First-principles data

According to LDA, orthorhombic FeIr3Ag2Rh10 in Pmm2, orthorhombic (long dopant–dopant distance) has a density of states N(E) averaged over approximately E_F ± 0.4 eV of 1.338 states/eV per atom, a spin polarization near E_F of -2.35 % and a largest single-site spin moment (m_max) of 2.912 μ_B.